Simulation summary

[r2SCAN-D4//ωB97X-D3(BJ)] gas-phase ligand exchange Cu(iPr-amd) + SiH2Cl2 → CuH + SiHCl2N(C(CH3)(NCH(CH3)2))(CH(CH3)2), iPr-amd: N,N'-diisopropylacetamidinate (remark: not checked against measurements; the saddle lies below the separated products): Δ‡H at 298 K (singlet PES, referenced to separated reactants) = -39.5 kJ/mol
[dielectric-dependent r2SCAN hybrid on r2SCAN geometries] ZnSe (space group F-43m, no. 216), Na substituting for Zn at an undissociated screw dislocation, b = 1/2⟨110⟩, ξ ∥ ⟨110⟩, lowest-energy core among those found, 16.0 Å of line per defect (remark: the same calculation in r2SCAN missed its lab check in Si; the core shifts or is rebuilt, so it depends on the defects' spacing): dislocation binding energy of the defect with charge -1, positive if attractive = 0.90 eV
[ωB97M-V/SMD//B3LYP-D4] the aqueous cleavage of the Al-O bond of Al(OH)2(H2O)-OSi(OH)3 (a cluster model of a silicate of Al) by H3PO4, 3 further explicit waters, etchant at 1 mol/L, a path on which the metal first binds the new group (remark: this method missed its lab check; includes the metal's uptake of water; the metal may hold too few waters; forms with a further bridge, which can be much lower, were left out): Gibbs energy ΔG at 25 °C of the third intermediate referenced to the separated reactants (uncleaved bond, new ligand other than water at the metal centre) = -31.7 kJ/mol, Gibbs free energy change from the separated reactants to the product complex at 25 °C = -32.0 kJ/mol
[DD-PBE0 on HSE06 geometries] polar orthorhombic HfO₂ (space group Pca2₁, no. 29), aluminum-for-hafnium substitution neighboring an aluminum-for-hafnium substitution, charge -1, spin 1/2, about C1 symmetry, nucleus: Hf with 7 O at 2.05 to 2.33 Å, 3.48 Å from the atom with the most spin (remark: this charge is never the stable one; the electron may be partly the host's own): ∫(ρ↑ − ρ↓) dV over the atom's Voronoi cell = -0.001 electrons
[ωB97M-V/SMD//B3LYP-D4 with 12 explicit outer waters and a learned potential's vibrations] the aqueous conversion of [Ce(H2PO4)2(H2O)6]⁺ (square antiprismatic, doublet, ligand bound by 2 phosphoryl O, protonated at phosphoryl O ×4) to [Ce(H2PO4)2(H2O)7]⁺ (capped square antiprismatic, doublet, ligand bound by 2 phosphoryl O, protonated at phosphoryl O ×4), balanced by liquid water; ligand, in any protonation state: phosphate (remark: not checked against measurements; unsure by about 10 kJ/mol): standard free energy change ΔG° at 25 °C = 4.0 kJ/mol
[binary-encounter-Bethe (BEB) theory on G0W0 levels//ωB97X-D3(BJ)] gaseous c-C3F6O, name: hexafluoropropylene oxide (remark: not checked against measurements): electron-impact TICS at 200 eV = 11.4 Å², electron-impact TICS at 500 eV = 7.64 Å², electron-impact TICS at 1000 eV = 4.89 Å²
[r2SCAN on HSE06 geometries] β-Ga₂O₃ (space group C2/m, no. 12), technetium-for-gallium substitution, q = +3, S = 1/2, 4-fold coordinated Ga site with a mean O–Ga distance of 1.84 Å, approximate Cs symmetry: spin population summed over all Ga atoms = 0.03 electrons, spin population summed over all O atoms = 0.29 electrons, spin population summed over all Tc atoms = 0.68 electrons
[r2SCAN+rVV10] otherwise H-passivated C(110) diamond surface, reaction SiH2(g) → SiH2* (addition to dangling bonds; one Si atom bonds to the bare site) at a bare C atom, H bonded to a neighbouring C, A = 1.07 nm² per cell (remark: this method missed its lab check on barriers; no saddle was found): E_a (relative to the path's starting point) = 0.00 eV
[DFT (r2SCAN)] amorphous indium gallium oxide with an atomic In:Ga ratio of 1:1, O atom (bonded to 2 In and 2 Ga; 2.52 Å from the defect) at an O vacancy holding two H (charge +2; as one H on metal and a hydroxyl; the missing O was bonded to 3 In and 1 Ga; nearest metals In at 2.0 Å, In at 2.2 Å, Ga at 2.4 Å, In at 2.8 Å and In at 3.8 Å) (remark: not checked against measurements; a learned potential made the glass; without the cell's charged background, about 0.2 eV higher per unit of positive charge; with the core hole its sign may differ): O 1s binding energy shift without final-state effects, relative to the O average in the defect-free film = 0.65 eV, ΔE_B(O 1s, initial state) with respect to the same site in the defect-free cell = 0.34 eV
[DFT (r2SCAN)] NbAl3 (space group I4/mmm), D022 structure, in biaxial tension in (001), equal strains in the plane, free along its normal (remark: not checked against measurements): theoretical biaxial strength at the first true-stress peak = 23.5 GPa, nominal equibiaxial strain at the stress maximum = 14 %, ideal biaxial strength normalised to the biaxial modulus (σ_max/M) = 0.067
[G0W0@ωB97X-D3(BJ)//ωB97X-D3(BJ)] gaseous GaBr3(py), name: tribromo(pyridine)gallium (remark: not checked against measurements): electron binding energy of occupied level 8, numbered downward from the highest with degenerate levels taken together = 12.4 eV, electron binding energy of occupied level 9, numbered downward from the highest with degenerate levels taken together = 14.4 eV, electron binding energy of occupied level 10, numbered downward from the highest with degenerate levels taken together = 14.4 eV, electron binding energy of occupied level 11, numbered downward from the highest with degenerate levels taken together = 15.3 eV, electron binding energy of occupied level 12, numbered downward from the highest with degenerate levels taken together = 16.3 eV, electron binding energy of occupied level 13, numbered downward from the highest with degenerate levels taken together = 17.4 eV
[r2SCAN+rVV10 with PBEsol's Born charges and ε∞] perovskite PbTiO3, (110) film at +2% biaxial strain, space group P1, pseudocubic axes a ≤ b, single domain at 0 K and fixed strain (remark: this method missed its lab check; the cell is polar, so this may be a frozen ferroelectric's response): effective out-of-plane k value over ±1 MV/cm = 73.5, induced out-of-plane polarisation at a field of 1 MV/cm, in the stiffer sense = 6.03 μC/cm², electrostatic energy density stored at 1 MV/cm in the dielectrically stiffer direction along the film normal = 2.91 J/cm³
[LDA on r2SCAN+rVV10 geometries] slab of Pca2_1 Hf₀.₅Zr₀.₅O₂(111) in contact on both sides with the (111) surface of short-circuited rhodium electrodes, 6 cation planes thick, ordered alloy, fcc Rh strained to fit the film, abrupt single-domain model, polarization counted from cubic fluorite, with 1/2 H added for each outermost cation at its top interface (remark: not checked against measurements; such voltages were far off in lab checks, mostly with the wrong sign): built-in voltage (Φ_Bn,top − Φ_Bn,bottom)/q at D = 0 = 0.03 V
[PBEsol ΔSCF on r2SCAN+rVV10 geometries] Ru(0001) with 1 ML of H in fcc sites, C atom (in C16H41HfN4, which has no bond to the surface; bonded to 2 H, N and C; C-N 1.46 Å, C-C 1.53 Å; one of 5 alike) of reacted Hf(NEt2)4 (turned into C16H41HfN4 (with H from the slab, with no bond to the surface)), θ = 0.63 nm⁻² (remark: not checked against measurements; other products may be lower; the hole is probably overscreened in this small cell; a charge-transfer final state, so the main line may lie higher): core-level C 1s binding-energy shift (relative to C bonded to 2 H, N and C in gaseous Hf(NEt2)4, a mean over 8 such atoms, after adding the adsorbate-free surface's work function) = 0.91 eV
[hybrid DFT (HSE06)] an adatom of Re on free-standing monolayer 2H-WSe2 (remark: the same atoms are lower as another defect; such values missed their lab check): (0/+1) defect level above the top of the valence band = 0.45 eV, (0/+1) defect level below the bottom of the conduction band = 1.62 eV, (+1/0) charge transition level relative to the vacuum level = -5.02 eV, (−1/0) defect level above the top of the valence band = 1.25 eV, (−1/0) defect level below the bottom of the conduction band = 0.82 eV, (0/-1) charge transition level relative to the vacuum level = -4.22 eV
[DFT (PBEsol)] C on O's site in a stack of amorphous ZrO2 between TiN(001) electrodes with 5.2 more O per nm², 1.0 Å from the electrode's outer plane at interface 1, at a site bonded to 1 Ti + 2 Zr, 8.6×10¹³ per cm² (remark: one site in one model; the defect moves or rebonds away from this site; includes another atom's leaving its site): Bader electrons gained by the electrode from the defect = 0.17, net atomic charge of C from Bader analysis = -0.55 e